Computed values

## Na2Ag4S3 (C2/m)
DFT (r2SCAN) results
density: 5.251 g/cm³
mean distance to the nearest neighbour: 2.579 Å
lattice constant a: 16.28 Å
lattice constant b: 4.177 Å
lattice constant c: 11.20 Å
β of the conventional cell: 107.8 °

## ordered Cs0.25K0.75TlO (P1)
DFT (r2SCAN) results
density: 6.221 g/cm³
mean distance to the nearest neighbour: 2.469 Å
lattice constant a: 6.992 Å
lattice constant b: 7.328 Å
lattice constant c: 7.333 Å
mean distance from K to its 3 nearest neighbours: 2.710 Å

## Sc3CdAg2Sn3 (Amm2)
DFT-PBEsol results
density: 7.143 g/cm³
mean distance to the nearest neighbour: 2.819 Å
lattice constant a: 4.339 Å
lattice constant b: 12.22 Å
lattice constant c: 7.181 Å
mean distance from Ag to its 12 nearest neighbours: 3.089 Å

## Hf2ZrTiO8 (P-42m)
DFT-PBEsol results
density: 8.151 g/cm³
mean distance to the nearest neighbour: 1.989 Å
lattice constant a: 5.024 Å
lattice constant c: 5.037 Å
mean distance from Zr to its 4 nearest neighbours: 2.099 Å
mean distance from Ti to its 4 nearest neighbours: 1.860 Å

## Ta4Si3C (Pm-3m)
DFT-PBE results
density: 10.89 g/cm³
mean distance to the nearest neighbour: 2.500 Å
lattice constant a: 5.001 Å
mean distance from C to its 6 nearest neighbours: 2.500 Å
mean distance from Si to its 6 nearest neighbours: 2.500 Å

## L12 Cu3Pd (Pm-3m)
DFT-PBE results
density: 9.610 g/cm³
mean distance to the nearest neighbour: 2.628 Å
lattice constant a: 3.716 Å
mean distance from Pd to its 12 nearest neighbours: 2.628 Å
mean distance from Cu to its 12 nearest neighbours: 2.628 Å
measured: a = 3.65 Å (L1_2)

## ordered Na0.5Li0.5Si2N3 (Cm)
DFT-PBEsol results
density: 3.058 g/cm³
mean distance to the nearest neighbour: 1.798 Å
lattice constant a: 5.417 Å
lattice constant b: 9.387 Å
lattice constant c: 4.834 Å
β of the conventional cell: 90.11 °

## ordered PbMo0.5W0.5O4 (I-4)
DFT (r2SCAN) results
density: 7.568 g/cm³
mean distance to the nearest neighbour: 1.926 Å
lattice constant a: 5.475 Å
lattice constant c: 12.04 Å
mean distance from W to its 4 nearest neighbours: 1.797 Å
mean distance from Mo to its 4 nearest neighbours: 1.780 Å
measured: PbMo0.5W0.5O4 (alloy, tungstenian wulfenite (chillagite), I41/a): density = 7.5 g/cm³ (single crystal, natural mineral, specific gravity, W:Mo about 1:1)

## MgY2Sb2 (P4/mbm)
DFT-PBEsol results
density: 5.718 g/cm³
mean distance to the nearest neighbour: 3.002 Å
lattice constant a: 7.962 Å
lattice constant c: 4.083 Å
mean distance from Sb to its nearest neighbour: 2.996 Å

## AgCrTiS4 (Imma)
DFT (r2SCAN) results
density: 4.150 g/cm³
mean distance to the nearest neighbour: 2.434 Å
lattice constant a: 7.196 Å
lattice constant b: 7.325 Å
lattice constant c: 10.20 Å
mean distance from Ag to its 4 nearest neighbours: 2.445 Å

## TiInO3 (R3c)
DFT-PBE results
density: 5.923 g/cm³
mean distance to the nearest neighbour: 2.032 Å
lattice constant a: 5.452 Å
lattice constant c: 13.77 Å
mean distance from In to its 6 nearest neighbours: 2.312 Å
mean distance from Ti to its 6 nearest neighbours: 2.039 Å

## BiLaO3 (R3c)
DFT-PBE results
density: 7.468 g/cm³
mean distance to the nearest neighbour: 2.296 Å
lattice constant a: 6.301 Å
lattice constant c: 15.36 Å
mean distance from La to its 6 nearest neighbours: 2.455 Å

## Pd2Pt2Cd8MgZn3 (Fmm2)
DFT-PBE results
density: 9.869 g/cm³
mean distance to the nearest neighbour: 2.823 Å
lattice constant a: 6.127 Å
lattice constant b: 9.244 Å
lattice constant c: 20.47 Å
mean distance from Zn to its 12 nearest neighbours: 2.936 Å

## Ge2ScSb3Se4Te4 (C222)
DFT-PBE results
density: 5.578 g/cm³
mean distance to the nearest neighbour: 2.870 Å
lattice constant a: 8.304 Å
lattice constant b: 11.95 Å
lattice constant c: 8.290 Å
mean distance from Sc to its 6 nearest neighbours: 2.837 Å

## ordered Al0.3In0.5Ga0.2As0.4Sb0.6 (Pm)
DFT (r2SCAN) results
density: 5.152 g/cm³
mean distance to the nearest neighbour: 2.619 Å
lattice constant a: 7.556 Å
lattice constant b: 4.376 Å
lattice constant c: 17.96 Å
β of the conventional cell: 98.02 °

## Bi7Si (Pm-3m)
DFT (r2SCAN) results
density: 9.520 g/cm³
mean distance to the nearest neighbour: 3.191 Å
lattice constant a: 6.383 Å
mean distance from Si to its 6 nearest neighbours: 3.191 Å
mean distance from Bi to its 6 nearest neighbours: 3.191 Å